3C-SiC in F4̄3m, cubic, As on the C site (As_C), q = +1, defect density 1×10²⁰ cm⁻³, without phonon-carrier scattering / r2SCAN + T-matrix and Boltzmann transport (remark: this method missed its lab check on dopants that give free carriers; the defect's scattering is probably a little low; may not be converged in the phonon mesh) / LTC at 300 K with a 20 nm boundary MFP 29.3 W/mK / LTC at 300 K with a 100 nm boundary MFP 63.0 W/mK / LTC at 300 K with a 1000 nm boundary MFP 105 W/mK
gaseous ScCp2(SiH3) / PBE0-D3(BJ) / molecular dipole 4.33 D / energy of the highest-lying occupied molecular orbital -5.90 eV / theoretical E_gap (HOMO-LUMO) 4.16 eV / ZPE 504.0 kJ/mol / standard molar entropy at 298 K 485 J/(mol K) / ω of the strongest IR band (harmonic) 2103 cm-1
the gas-phase dissociation TaF5(OMe2)⁺ (in loosely held pieces) → TaF5⁺ + Me2O / ωB97M-V//ωB97X-D3(BJ) (remark: not checked against measurements) / dissociation energy (T = 0 K) 3.96 eV
clean (111) surface of iridium, intact adsorbed RuCp2, surface coverage 0.98 nm⁻² / r2SCAN on r2SCAN+rVV10 geometries (remark: partly dissociated, with a bond stretched by over 18%; at best metastable, as a reacted form is lower) / Φ_(surface+adsorbate) 3.85 eV
reaction of adsorbed N₂H₄ with adsorbed O to give adsorbed NH₂NH and adsorbed OH on Ru(0001) pre-covered with 11.8 O atoms per nm², supercell area of 1.02 nm² / harmonic transition-state theory on optB88-vdW//rev-vdW-DF2 (remark: the same calculation in rev-vdW-DF2 missed its lab check on clean surfaces' barriers; the barrier may be too low, as DFT didn't follow the whole path) / log10 of the forward rate constant in s⁻¹ at 200 °C, per site at unit coverages 4.6 / log10 of the forward rate constant in s⁻¹ at 300 °C, per site at unit coverages 6.0 / log10 of the forward rate constant in s⁻¹ at 400 °C, per site at unit coverages 7.0 / base-10 logarithm of the per-site reverse rate constant in s⁻¹ at 300 °C and unit coverages 4.5
CaTl₃ intermetallic in Pm3̄m, cubic, crystal structure from r2SCAN / r2SCAN + Boltzmann transport with a constant mean free path (remark: not checked against measurements) / three-axis-averaged transverse orbital Δρ/ρ(0) at Bℓ = 100 T nm (ℓ the mean free path) 2.2 % / three-axis-averaged transverse orbital Δρ/ρ(0) at Bℓ = 1000 T nm (ℓ the mean free path) 50 % / relative resistivity change from orbital motion in a longitudinal magnetic field, averaged over three axes at Bℓ = 100 T nm 1.1 % / relative resistivity change from orbital motion in a longitudinal magnetic field, averaged over three axes at Bℓ = 1000 T nm 18 %
an adlayer of NH3 on Al-terminated θ-CuAl2(001), 1.46 nm² cell / harmonic free energies on r2SCAN+rVV10//rev-vdW-DF2 (remark: not checked against measurements; rough, and ignores reactions) / θ_eq(200 °C, 10 Pa NH₃) 0.0 per nm² / θ_eq(300 °C, 10 Pa NH₃) 0.0 per nm² / θ_eq(400 °C, 10 Pa NH₃) 0.0 per nm²
wurtzite Al0.67Sc0.33N with P on 8.33% of the anion sites, stress-free, one quasi-random Al32Sc16P4N44 cell, uniform polarization reversal through the layered hexagonal structure / DFT-r2SCAN (remark: not checked against measurements) / activation barrier for ferroelectric switching 201.4 meV per formula unit / ΔE between final and initial polarization states, E_final − E_initial, with dopants kept on their original sites 11.2 meV per formula unit / ½ΔP on switching, c-axis component 105.2 μC/cm2
Al₂O₃ (amorphous, 7.2 surface F per nm²), Ti atom (bonded to 4 Cl, and to O of the surface) of intact adsorbed TiCl4, surface coverage 0.90 nm⁻² / HSE06 ΔSCF on r2SCAN+rVV10 geometries (remark: not checked against measurements; one small patch, and a learned potential made the glass; the surface is metastable, as it has a lower form; partly dissociated, with a bond stretched by over 18%; a bond of the surface opens; less sure, as electrons probably drifted into a level that the hole pulls down; less sure for a transition metal in a compound) / Ti 2p3/2 core-level shift with respect to Ti bound to 4 Cl atoms in gaseous TiCl₄ -0.61 eV
amorphous InGaZnO₄ quenched at 270 K/ps, O atom (bonded to 4 Zn; 2.83 Å from the defect) at an O vacancy holding one H (charge -1; as H on metal; the missing O was bonded to 1 In, 1 Ga and 2 Zn; nearest metals Ga at 1.9 Å, Zn at 2.1 Å, In at 2.3 Å, Ga at 2.4 Å and Zn at 2.5 Å) / HSE06 on r2SCAN geometries (remark: such values missed their lab check; a learned potential made the glass; metals trap two of the electrons, and in HSE06 such forms are almost never as stable as charge +1) / ¹⁷O quadrupole coupling constant (C_Q) -2.00 MHz
gaseous C2H5, name: ethyl radical / r2SCAN-D4//ωB97X-D3(BJ) (remark: not checked against measurements; more diffuse functions might bind the anion more; the ion is at best metastable) / VDE (anion) -0.03 eV
S replacing Ni at the (011) twin boundary in NiSi with the MnP structure, one segregated atom for every 0.66 nm² of boundary / DFT-r2SCAN (remark: not checked against measurements) / Δ(2γ_int) per solute atom in the Rice-Wang model, solute in the as-cleaved position (negative = embrittling) -1.91 eV / change in ideal work of separation per area, solute remaining where cleavage leaves it -0.46 J/m2 / FS segregation energy of the solute from a substitutional site in bulk NiSi, solute remaining at the site exposed by cleavage (negative = bound) -2.24 eV